Calculated properties

At the optB88-vdW on rev-vdW-DF2 geometries level, an ordered monolayer of the carboxylic acid C7HF5O2 (R-COOH → RCOO* + ½ H2, R = pentafluorophenyl) on clean Cu(111) (remark: not checked against measurements; a small difference, which magnifies errors) shows a reaction energy per added molecule (on going from 2.60 to 3.04 per nm², negative if favourable) of -2.3 eV and a reaction energy per added molecule (on going from 3.04 to 3.64 per nm², negative if favourable) of -1.7 eV.